Computed values

Pd2Ti3 (I4/mmm, #139) by hybrid DFT (HSE06) -> theoretical E_g 0.00 eV
β-Li3Sb, under biaxial strain of +3% in the (001) plane by PBE0 -> theoretical E_g 1.54 eV [expt.: unstrained Li3Sb (β, Fm-3m): band gap = 1.25 eV]
Hf3SSe3Te2 (P3m1) by r2SCAN+D3(BJ) -> theoretical E_g 0.00 eV
wolframite-type VInO4 (P2/c, #13), under biaxial strain of +1.5% in the (100) plane by HSE12s -> theoretical E_g 3.22 eV
TlGaPBi (Cc, #9) by DFT (r2SCAN) -> theoretical E_g 0.00 eV
MgSe (P2_1/m, #11), at 1.5 gigapascals by DFT (PBEsol) -> theoretical E_g 1.57 eV [expt.: MgSe (zinc blende, F-43m) at ambient pressure: band gap = 4.05 eV (300 K)]
tetragonal Ag2CdI4 (I-42m, #121) by DFT (PBEsol) -> theoretical E_g 1.64 eV
MoC (Cmcm, #63) by HISS -> theoretical E_g 0.00 eV [expt.: MoC (phase not stated): band gap = 0 eV (a metal, no gap)]